Computed values

2H-aluminium nitride, Re_Al, μ_tot(q = 0) = 4 μB, μ_tot(q = -1) = 5 μB, q = 0 in a metastable atomic configuration; HISS (remark: this method missed its lab check); (0/-) defect level above the top of the valence band 4.42 eV; (0/-) defect level below the bottom of the conduction band 2.20 eV
hexacoordinate site on the (100) face of ScF3, reaction Sc(NH3)* + NH3(g) → Sc(NH3)2* at a top Sc atom (originally bonded to 6 F), surface unit cell of 1.62 nm²; r2SCAN+rVV10 (remark: not checked against measurements; a state may be metastable); ΔE_uptake of the ligand -0.67 eV